formula & space group & method & reflectivity at 450 nm [%] & reflectivity at 550 nm [%] & reflectivity at 633 nm [%] & reflectivity at 650 nm [%] \\
\hline
La3Se4 & I-43d & r2SCAN+rVV10 & 30 & 22 & 19 & 18 \\
trigonal Zr$_8$Ga$_4$CN$_3$ & P$\bar{3}$m1 & r²SCAN & 54 & 54 & 52 & 52 \\
monoclinic calcium yttrium zirconium nitride (CaY$_2$Zr$_3$N$_6$) & C2/m & r²SCAN & 18 & 5 & 19 & 34 \\
tetragonal intermetallic Ta$_3$Nb$_4$In & P4/mmm & r²SCAN & 46 & 57 & 60 & 60 \\